r2SCAN+rVV10 gives YHoNBr3 [C2/m] a principal component of the electric field gradient at the yttrium site of -9.25 ×10²¹ V/m², an EFG asymmetry parameter η at the Y site of 0.88, a principal component of the electric field gradient at the nitrogen site of 1.93 ×10²¹ V/m², an EFG asymmetry parameter η at the N site of 0.29, a size of the N NMR quadrupolar coupling CQ of 0.956 MHz and a position of the highest-frequency peak in the nitrogen NQR spectrum of 0.787 MHz. DFT (r2SCAN) gives Ga2Zn15Ca2 [R-3m] a principal component of the electric field gradient at the calcium site of 0.27 ×10²¹ V/m², an EFG asymmetry parameter η at the Ca site of 0.00, a size of the Ca NMR quadrupolar coupling CQ of 0.264 MHz, a position of the highest-frequency peak in the calcium NQR spectrum of 0.057 MHz, a principal component of the electric field gradient at the gallium site of -6.49 ×10²¹ V/m² and an EFG asymmetry parameter η at the Ga site of 0.00. DFT (r2SCAN) predicts that Fe3WSc2 [P63/mmc] has a principal component of the electric field gradient at the iron site of -4.04 ×10²¹ V/m² and an EFG asymmetry parameter η at the Fe site of 0.02. DFT (r2SCAN) predicts that MnSrAs2 [P4/nmm] has a principal component of the electric field gradient at the strontium site of -2.08 ×10²¹ V/m², an EFG asymmetry parameter η at the Sr site of 0.00, a size of the Sr NMR quadrupolar coupling CQ of 15.3 MHz, a position of the highest-frequency peak in the strontium NQR spectrum of 2.55 MHz, a principal component of the electric field gradient at the manganese site of 1.71 ×10²¹ V/m² and an EFG asymmetry parameter η at the Mn site of 0.00. DFT (r2SCAN) predicts that Mg2Sr3P4 [C2/m] has a principal component of the electric field gradient at the magnesium site of -0.79 ×10²¹ V/m², an EFG asymmetry parameter η at the Mg site of 0.70, a size of the Mg NMR quadrupolar coupling CQ of 3.79 MHz and a position of the highest-frequency peak in the magnesium NQR spectrum of 1.05 MHz. r2SCAN+rVV10 predicts that Sn2AsTe [R-3m] has a principal component of the electric field gradient at the tellurium site of 8.82 ×10²¹ V/m² and an EFG asymmetry parameter η at the Te site of 0.00. DFT (r2SCAN) predicts that Y8PSe4S3 [R-3m] has a principal component of the electric field gradient at the phosphorus site of -0.08 ×10²¹ V/m², an EFG asymmetry parameter η at the P site of 0.00, a principal component of the electric field gradient at the sulfur site of -0.39 ×10²¹ V/m², an EFG asymmetry parameter η at the S site of 0.97, a size of the S NMR quadrupolar coupling CQ of 0.654 MHz and a position of the highest-frequency peak in the sulfur NQR spectrum of 0.374 MHz. DFT (r2SCAN) predicts that GaAuZr4N2 [P-6m2] has a principal component of the electric field gradient at the gallium site of -16.5 ×10²¹ V/m², an EFG asymmetry parameter η at the Ga site of 0.00, a size of the Ga NMR quadrupolar coupling CQ of 68.1 MHz, a position of the highest-frequency peak in the gallium NQR spectrum of 34.0 MHz, a principal component of the electric field gradient at the nitrogen site of -0.44 ×10²¹ V/m² and an EFG asymmetry parameter η at the N site of 0.00.